Calculated properties

formula & space group & system & functional & remark & lattice constant c [Å] \\
\hline
FeNiAu2 & P4mm & - & DFT (PBEsol) & doubtful & 7.326 \\
Co3Ga & I4/mmm, tetragonal & - & DFT (PBEsol) & doubtful & 6.800 \\
MnCuCo4Sn2 & P4/mmm & 2 + 2 superlattice & DFT (PBEsol) & doubtful & 13.29 \\